We ran DFT (r2SCAN) on Hf3O8Ti in P-43m, No. 215 and found that its cell parameter a is 5.029 angstrom.
When In_Ca (site 1 of 3) in Ca5MgS6 in C2/m, No. 12 (5% In substitution) is calculated with DFT (r2SCAN), the cell parameter a is 6.891 angstrom, the b-axis length is 11.92 angstrom, the unit cell dimension c is 6.887 angstrom, the average distance from the dopant site to its 6 nearest neighbors is 2.859 angstrom and the relative change in mean atomic volume is 0.120 %.
When Al_Ni in Ni4P4Ta5 in P-1, No. 2 (1 of 8 replaced) is calculated with DFT (r2SCAN), the cell parameter a is 3.508 angstrom, the b-axis length is 7.279 angstrom, the unit cell dimension c is 7.197 angstrom, the average distance from the dopant site to its 3 nearest neighbors is 2.412 angstrom and the relative change in mean atomic volume is 0.975 %.
When a (10-10) thin film of AlLa6Sb2 (roughly 7 angstroms thick, using the ordered phase's crystallographic axes) is calculated with DFT (PBEsol), the cell parameter a is 4.457 angstrom, the b-axis length is 8.487 angstrom, the nearest-neighbor distance averaged over all atoms is 3.142 angstrom and the separation of the outermost nuclei along the surface normal is 5.745 angstrom.
We ran DFT (r2SCAN) on Bi_S (site 3 of 3) in AlMnS7Y3 in P6_3, No. 173 (1 of 14 replaced) (remark: not the ground state) and found that its cell parameter a is 9.784 angstrom, its unit cell dimension c is 6.223 angstrom, its average distance from the dopant site to its 5 nearest neighbors is 2.998 angstrom and its relative change in mean atomic volume is 3.133 %.
We ran DFT (r2SCAN) on Al_B (3-fold site) in B4NiY in I4/mmm, No. 139 (1 of 16 replaced) and found that its cell parameter a is 7.604 angstrom, its unit cell dimension c is 8.738 angstrom, its average distance from the dopant site to its 3 nearest neighbors is 2.031 angstrom and its relative change in mean atomic volume is 5.247 %.
We ran DFT (r2SCAN) on S substituting for P (next to 1 Al and 3 In) in In2Al5P2As5 in R3m (12.5% S) and found that its cell parameter a is 4.059 angstrom, its unit cell dimension c is 69.69 angstrom, its average distance from the dopant site to its 4 nearest neighbors is 2.557 angstrom and its relative change in mean atomic volume is -0.053 %.
We ran DFT (r2SCAN) on C_O (3-fold site) in BiMgO6Rh2 in R3, No. 146 (1 of 24 replaced) and found that its cell parameter a is 5.412 angstrom, its unit cell dimension c is 13.60 angstrom and its relative change in mean atomic volume is 1.051 %.
We ran DFT (r2SCAN) on ScNi4Ga in Cmmm and found that its cell parameter a is 4.798 angstrom, its b-axis length is 8.173 angstrom and its unit cell dimension c is 3.979 angstrom.
We ran DFT (PBEsol) on Ag2AsAu2F in Fdd2, No. 43 and found that its cell parameter a is 8.638 angstrom, its b-axis length is 14.30 angstrom, its unit cell dimension c is 6.944 angstrom, its density is 10.89 g/cm³, its nearest-neighbor distance averaged over all atoms is 2.372 angstrom and its closest atom–atom distance is 2.335 angstrom.
When Lu substituting for U in UAl2 in Fd-3m (1 in 8) is calculated with DFT (PBEsol), the cell parameter a is 7.626 angstrom, the average distance from the dopant site to its 16 nearest neighbors is 3.214 angstrom and the relative change in mean atomic volume is 0.451 %.
We ran DFT (r2SCAN) on Ge3Si4Sn5 in P3m1, No. 156 and found that its cell parameter a is 4.181 angstrom and its unit cell dimension c is 21.03 angstrom.
When Bi_P in chalcopyrite GeMgP2 (3.12% Bi substitution) is calculated with hybrid DFT (HSE06), the cell parameter a is 5.786 angstrom, the unit cell dimension c is 10.66 angstrom, the average distance from the dopant site to its 4 nearest neighbors is 2.713 angstrom and the relative change in mean atomic volume is 1.291 %.
We ran DFT (r2SCAN) on Ga_Ge in Ag2BaGe2 in I4/mmm, No. 139 (25% Ga substitution) and found that its cell parameter a is 4.672 angstrom, its unit cell dimension c is 10.57 angstrom, its average distance from the dopant site to its 5 nearest neighbors is 2.684 angstrom and its relative change in mean atomic volume is 0.324 %.
When Re_Ti in rock-salt CTi in Fm-3m, No. 225 (1 of 16 replaced) is calculated with DFT (r2SCAN), the cell parameter a is 4.321 angstrom, the average distance from the dopant site to its 6 nearest neighbors is 2.144 angstrom and the relative change in mean atomic volume is -0.479 %.
When Cd_In (next to 2 As and 2 P) in AsGa2In3P4 in I-4m2, No. 119 (1 of 9 replaced) is calculated with DFT (r2SCAN), the cell parameter a is 4.035 angstrom, the unit cell dimension c is 29.35 angstrom, the average distance from the dopant site to its 4 nearest neighbors is 2.572 angstrom and the relative change in mean atomic volume is -0.239 %.